Simulation summary

C3 Co2 Fe1 Lu3 (P4_2/mmc, tetragonal) | DFT-r2SCAN | max. atomic moment 1.89 Bohr magnetons | net magnetization 0.00 T | absolute value of the spin polarization at EF 0.00 % | E(lowest non-FM order) − E(FM) -72 meV per magnetic atom
Li3NiMnGaMo2O8 (C222) | r2SCAN+U (remark: the magnetic order is undecided) | max. atomic moment 4.15 Bohr magnetons | net magnetization 0.00 T | E(lowest non-FM order) − E(FM) -120 meV per magnetic atom
FeV(BO3)2 (P2/c) | r2SCAN+U | max. atomic moment 4.05 Bohr magnetons | net magnetization 0.00 T | E(lowest non-FM order) − E(FM) -59 meV per magnetic atom
Ca1 Ge1 Mn1 O6 Sr1 (Pc, monoclinic) | DFT-r2SCAN (remark: the magnetic order is undecided) | max. atomic moment 2.48 Bohr magnetons | net magnetization 0.33 T | E(lowest non-FM order) − E(FM) -4 meV per magnetic atom
La3 O6 Ti1 (P2_1/c, monoclinic) | r2SCAN+U (remark: the magnetic order is undecided) | max. atomic moment 0.68 Bohr magnetons | net magnetization 0.08 T | E(lowest non-FM order) − E(FM) 0.0 meV per magnetic atom
Lu1 Nb1 O3 (R-3, rhombohedral) | DFT-r2SCAN (remark: the magnetic order is undecided) | max. atomic moment 0.20 Bohr magnetons | net magnetization 0.06 T
As1 F5 Mn1 Sr3 (P4/nmm, tetragonal) | r2SCAN+U | max. atomic moment 4.21 Bohr magnetons | net magnetization 0.00 T | E(lowest non-FM order) − E(FM) -350 meV per magnetic atom
Al1 Ce1 Pt1 (Imm2, orthorhombic) | DFT-r2SCAN (remark: the magnetic order is undecided) | max. atomic moment 0.78 Bohr magnetons | net magnetization 0.15 T | absolute value of the spin polarization at EF 50 %
LaCrGeO5 (C2/c) | DFT-r2SCAN | max. atomic moment 2.31 Bohr magnetons | net magnetization 0.00 T | E(lowest non-FM order) − E(FM) -17.5 meV per magnetic atom
O4 Tc1 Zr1 (I4_1md, tetragonal) | DFT-r2SCAN | max. atomic moment 1.64 Bohr magnetons | net magnetization 0.00 T | E(lowest non-FM order) − E(FM) -97 meV per magnetic atom
F7 Ru1 Zn1 (Imma, orthorhombic) | r2SCAN+rVV10 | max. atomic moment 1.57 Bohr magnetons | net magnetization 0.00 T | E(lowest non-FM order) − E(FM) -3 meV per magnetic atom
Fe2 Mn2 O7 (Fd-3m, cubic) | DFT-r2SCAN | max. atomic moment 3.92 Bohr magnetons | net magnetization 0.45 T | E(lowest non-FM order) − E(FM) -120 meV per magnetic atom
Mn1 N2 Sr1 (I-42d, tetragonal) | DFT-r2SCAN | max. atomic moment 2.50 Bohr magnetons | net magnetization 0.62 T | absolute value of the spin polarization at EF 100 % | E(lowest non-FM order) − E(FM) 10 meV per magnetic atom
Mn2 Sb4 Zn3 (Pm, monoclinic) | r2SCAN+rVV10 (remark: the magnetic order is undecided) | max. atomic moment 4.25 Bohr magnetons | net magnetization 0.44 T | absolute value of the spin polarization at EF 12 % | E(lowest non-FM order) − E(FM) 0.0 meV per magnetic atom
Ca1 Fe1 Mg1 Te3 (Pm, monoclinic) | DFT-r2SCAN | max. atomic moment 3.30 Bohr magnetons | net magnetization 0.00 T | E(lowest non-FM order) − E(FM) -46 meV per magnetic atom
Au1 O3 Ru1 (C2/m, monoclinic) | DFT-r2SCAN | max. atomic moment 1.21 Bohr magnetons | net magnetization 0.00 T | absolute value of the spin polarization at EF 0.00 % | E(lowest non-FM order) − E(FM) -93.7 meV per magnetic atom